Simulation summary

Compound & Symmetry & Theory & Atomic volume [Å³/atom] \\
\hline
FeCo2Ga3 & P4/mmm & DFT-PBEsol & 11.5 \\
Ca2AuAs & Fm-3m & DFT-PBEsol & 22.8 \\